When a (100)-oriented surface of PdPt2B (#63) (slab thickness = 8.4 Å) is calculated with MACE-MPA-0 (machine-learned potential), the surface energy per unit area is 1.6 J m-2.
When a (001)-oriented surface of GaZnAg3Mg (#11) (slab thickness = 8.9 Å) is calculated with HISS (remark: doubtful: it includes the strain energy of another functional's geometry), the surface energy per unit area is 0.6 J m-2.
When a (110)-oriented surface of IrRuO4 (#109) (slab thickness = 4.5 Å) is calculated with PBEsol, the surface energy per unit area is 2.0 J m-2.
We ran PET-OMat-S (machine-learned potential) on a (110)-oriented surface of Ir5Cr (#123) (slab thickness = 3.8 Å) and found that its surface energy per unit area is 2.8 J m-2.